Simulation summary

Sr-Si codoped zincblende GaN with 16.7% and 16.7% of the cations replaced, respectively (0 GPa, Ga$_{32}$Sr$_{8}$Si$_{8}$N$_{48}$ quasirandom supercell, single configuration) was studied in PBEsol (remark: the same calculation in HSE06 missed its lab check), where its calculated E$_{gap}$ (counting any defect levels) equals 0.89 eV.